Within r²SCAN, AsNiP₂Si (space group Cm) is found to have a number of 3d electrons per nickel atom in filled states of 8.8, a normalized first moment of the occupied Ni 3d projected density of states about EF of -3.23 eV, a number of 3p electrons per silicon atom in filled states of 2.6, a normalized first moment of the occupied Si 3p projected density of states about EF of -5.27 eV, a number of 4s electrons per arsenic atom in filled states of 1.7 and a normalized first moment of the occupied As 4s projected density of states about EF of -11.54 eV.